Simulation summary

- AlAu3Mg2La3 (Amm2): r2SCAN G 23.7 GPa, Young's modulus E 63.5 GPa, Poisson coefficient 0.34, mass density 8.09 g/cm³, bulk modulus of elasticity 65.9 GPa, elastic anisotropy index Aᵁ 0.78